Simulation summary

[GGA-PBEsol] cesium platinum selenide (CsPt2Se3) (R-3m): conduction-band effective mass = 0.38 m_e
[GGA-PBE] molybdenum manganese boride (MoMnB4) (Pmmm): total magnetic moment per atom = 0.00 μ_B/atom
[optB88-vdW] ZnCdSeTe (R3m), (10-10) biaxial strain, ε = -3.6%: average volume per atom = 28.9 A^3/atom
[GGA-PBE] ReSSe, freestanding sheet: mean density of states in a window of roughly ±0.2 eV centred on EF = 0.713 states/eV per atom, average in-plane Young's modulus Y2D = 83.17 N/m
[GGA-PBE] WGeSi (I4mm): average volume per atom = 14.6 A^3/atom
[SevenNet-l3i5 (machine-learned potential)] barium scandium niobium oxide (BaSc2NbO6) (R32): E_f = -2.85 eV/atom
[bond-order (force field)] ordered Cd0.5Zn0.5Te (R3m), under 2 GPa pressure (remark: without LO-TO splitting): maximum zone-center phonon frequency (no LO-TO splitting) = 237 cm^-1
[AM05] rubidium nickel telluride (Rb2NiTe2) (Immm), -1% [010] uniaxial strain: strain energy = 0.267 meV/atom, uniaxial stress (tension positive) = -0.267 GPa
[GGA-PBEsol] InGaSe2, sheet (remark: doubtful): conduction band minimum below the vacuum level = 4.23 eV
[PBE+D3(BJ)] Ge3Si2C (Imm2), under 5 GPa pressure: mean density of states in a window of roughly ±0.2 eV centred on EF = 0.089 states/eV per atom
[GGA-PBEsol] rubidium vanadium oxide (RbV2O5) (Pmmn): average volume per atom = 15.4 A^3/atom
[GGA-PBEsol] InGaAlN3 (P3m1), +2.4% uniaxial strain along [0001]: lattice parameter a = 3.250 Å, cell parameter along the c axis = 16.46 Å, density = 5.595 g cm⁻³, mean distance to the closest neighbouring atom = 1.978 Å, shortest N–neighbor distance in the first coordination shell = 1.889 Å, maximum first-shell N–neighbour separation r_max = 2.202 Å
[MS2] lanthanum iron aluminum oxide (La2FeAlO6) (I4/m): theoretical band gap = 0.00 eV
[r²SCAN] lithium zinc carbide (LiZnC12) (P6/mmm) (remark: doubtful: it relaxed to a cell whose proportions differ from the given one's by over 8%): average volume per atom = 12.0 A^3/atom
[r²SCANh] nickel diarsenide (C2/c), +3% uniaxial deformation along [001], cell otherwise fixed (remark: doubtful: the step to a band edge, which was taken from another method's bands, may not hold here): theoretical band gap = 0.99 eV; vs lab value: unstrained NiAs2 (β, rammelsbergite, marcasite type, Pnnm): band gap = 0.05 eV (ceramic, thermal gap, approximate, from data at 400-500 K, resistivity vs temperature)
[GFN1-xTB (tight binding)] GeSi2N4 (R3m), +1.2% [1-100] uniaxial strain: theoretical band gap = 2.61 eV
[rev-vdW-DF2] intermetallic Fe7Ru (P-6m2), under 16 GPa pressure: mean density of states in a window of roughly ±0.2 eV centred on EF = 1.098 states/eV per atom
[GGA-PBE] Be2CaCS (P3m1): frequency of the lowest Γ-point optical mode (negative values denote imaginary frequencies) = 174.6 cm^-1, direction-averaged optical dielectric constant = 7.292
[PET-MAD-S 1.6 (machine-learned potential)] AlGaNAs (P3m1), (0001) biaxial strain, ε = -0.8%: strain energy = 1.192 meV/atom, mean biaxial stress (tension positive) = -1.459 GPa
[HSE06@PBE] Hg3AsSe4I (P63mc), under 1.5 GPa pressure: theoretical direct band gap = 2.079 eV
[GGA-PBEsol] sulvanite copper niobium sulfide (P-43m), +2% uniaxial deformation along [001], cell otherwise fixed: harmonic average of the effective mass of holes over crystal directions = 0.767 m_e, strain energy = 2.306 meV/atom, uniaxial stress (tension positive) = 1.978 GPa
[SevenNet-l3i5 (machine-learned potential)] Heusler Co2MoSi (Fm-3m): elastic stiffness c11 = 222.9 GPa, elastic stiffness c12 = 287.2 GPa, elastic stiffness c44 = -112.3 GPa
[r²SCAN] manganese cobalt oxide (Mn2CoO3) (P-3m1) (remark: doubtful: it includes the strain energy of another functional's geometry): E_f = -1.55 eV/atom
[r²SCAN] spinel Rh2MgO4 (Fd-3m): direction-averaged optical dielectric constant = 6.141, polarization-averaged long-wavelength refractive index = 2.478, birefringence (ne − no) = 0.000